First-principles data

RPBE run on hcp Co [P63/mmc], Ni on Co's site finished: local moment of the impurity atom = 0.7 μB, change in total magnetic moment due to the defect = -0.8 μB